Formula, Symmetry, Functional, Mean electron mass [m_e]
C5H11F3N2, P-1, r2SCAN+rVV10, 5.10
Ca2CoWO6, C2/m, r2SCAN+U, 2.10
K4Tl3MnO8, C2/m, DFT-r2SCAN, 0.39
NaCuCdSe2, P2/c, DFT-r2SCAN, 0.33